DFT results

| Compound | Space group | Case | Functional | Remark | Result |
|---|---|---|---|---|---|
| (100) HfTiAg surface | I4mm | 7.7 Å film | DFT-PBEsol | - | DOS near EF (about ±0.2 eV) 1.119 states/eV per atom |
| TiMoSe4 | Pmma | sheet, 2 layers | PBE+D3(BJ) | - | DOS near EF (about ±0.2 eV) 0.551 states/eV per atom |
| Ni2AuIn3 | Cmmm | - | DFT-PBE | - | computed VBM–CBM gap 0.00 eV |
| ordered In0.5Ga0.5BiO3 | R3 | - | PBE+D3(BJ) | - | me* 1.68 m0 |
| Mg3Pt2Al | Fd-3m | point defect Au_Pt, 1 in 8 | DFT-PBE | doubtful: it includes the strain energy of another functional's geometry | substitution energy E_sub 0.89 eV |
| ordered Sr1.5Ca0.5HfSnO6 | P-4 | - | PBE0 | doubtful: it includes the strain energy of another functional's geometry | alloy formation enthalpy from the I4/m parent compounds Sr2HfSnO6 and Ca2HfSnO6 3.887 meV per atom |
| B6P5N | P31m | - | r2SCAN+D4 | - | atomic volume 10.5 A^3/atom |
| TlGaSeTe | R3m | sheet, 2 layers | HSEsol | doubtful | ionization potential 4.63 eV |
| (11-20) MoTiC2 surface | P-6m2 | 3.6 Å film | DFT-PBEsol | - | specific surface energy 2.27 J m-2 |
| ordered Hf0.25Zr0.75PtGe | P-43m | - | DFT-PBE | doubtful: it includes the strain energy of another functional's geometry | alloy formation enthalpy from the F-43m parent compounds ZrPtGe and HfPtGe -0.814 meV per atom |
| MoN (molybdenum mononitride) | P6_3/mmc | (10-10) facet, 4.9 Å film | DFT-r2SCAN | doubtful: it includes the strain energy of another functional's geometry | specific surface energy 2.10 J m-2 |
| HfO2 | P42/nmc | (100) surface, 3.6 Å film | WC | doubtful: it includes the strain energy of another functional's geometry | specific surface energy 1.09 J m-2 |
| (11-20) InAlO3 surface | R3c | 10.3 Å film | DFT-PBE | - | CBM depth below vacuum 4.69 eV |
| (110) TaWMo2 surface | Fm-3m | 9.1 Å film | DFT-PBE | - | specific surface energy 2.90 J m-2 |
| Cd3In2SiO8 | Cm | - | DFT-PBE | - | atomic volume 13.7 A^3/atom |
| BiSbSeTe2 | P2_1/m | 2D form, 1 layer | PBE+D3 | - | CBM depth below vacuum 4.41 eV |